DFT results

## layered hexagonal scandium(III) nitride
PBEsol results
lowest zone-center optical phonon frequency (negative if imaginary): 244.1 1/cm